* LiInSeS (I212121): r²SCAN hole mass (harmonic mean over directions) 0.545 m_e
* CuF3 (P6322): HSE volume 11.0 Å³/atom
* HfTiPd4Al2 (P-6m2): PBEsol+DMFT largest lasting moment of a d shell in the paramagnet 0.288 μB, largest instantaneous moment of a d shell 1.651 μB, mass enhancement of the quasiparticles 1.122
* PtRh (R-3m): GGA-PBEsol resistivity times mean free path, ρλ (in the basal plane) 3.516 10⁻¹⁶ Ω m², resistivity times mean free path, ρλ (along c) 3.391 10⁻¹⁶ Ω m²